Compound, System, Method, Remark, Quadrupole coupling C_Q of ¹⁷O [MHz], Field-gradient asymmetry η
low-density non-crystalline InGaZnO4 (mass density 5.53 g/cm³), "O atom (bonded to 1 In, 1 Ga and 2 Zn at 1.85 to 2.28 Å), defect-free, quenched sample 1", DFT-r2SCAN, such values missed their lab check; a learned potential made the glass, 2.95, 0.81